α-cristobalite SiO2(101) with a surface NH2 density of 4.9 nm⁻², surface N atom (bonded to 2 H and Si, and to Al of the adsorbate; donating an H bond to N; 0.3 Å below the adsorbate-free surface's top heavy atom) beside the adsorbed product of the step N-H* + AlMe2(OiPr) → N-AlMe(OiPr)* + CH4, coverage 0.61 per nm² by r2SCAN+rVV10 (remark: one of several forms of this termination; the surface is metastable, as it has a lower form; the product may have lower forms) → d_min(N–H) 1.02 Å, max. N-H bond distance 1.03 Å, nitrogen–silicon bond length 1.79 Å, bond length between surface N and adsorbate Al 2.05 Å, H···N distance of the donated hydrogen bond 2.37 Å
Si(100)-(2×1) with every dimer capped by one NH2 and one H, the NH2 groups aligned on one side of the row, surface N atom (bonded to 2 H and Si, and to Ga of the adsorbate; donating an H bond to N; 0.1 Å below the adsorbate-free surface's top heavy atom) beside intact adsorbed GaMe3, coverage 0.85 per nm² by r2SCAN+rVV10 → d_min(N–H) 1.02 Å, max. N-H bond distance 1.03 Å, nitrogen–silicon bond length 1.81 Å, bond length between surface N and adsorbate Ga 2.15 Å, H···N distance of the donated hydrogen bond 2.28 Å
AlN(10-10), with one NH2 on each top Al and one H on each top N, surface N atom (bonded to 3 H and Al; donating an H bond to Br, donating an H bond to N; 0.1 Å above the adsorbate-free surface's top heavy atom) beside reacted HBr (split into Br (with no bond to the surface) and H (on N)), coverage 1.08 per nm² by r2SCAN+rVV10 (remark: other products may be lower) → d_min(N–H) 1.02 Å, max. N-H bond distance 1.05 Å, nitrogen–aluminum bond length 1.93 Å, H···N distance of the donated hydrogen bond 1.88 Å, H···Br distance of the donated hydrogen bond 2.21 Å